- aluminum interstitial in amorphous La2Hf2O7, charge state q = +1, lowest-energy site per supercell, averaged over supercells: DFT (r2SCAN) (remark: this method missed its lab check; a learned potential made the glass; charge or spin leaves the guest in some cells) separation of the aluminum atom from its closest neighbor 1.75 Å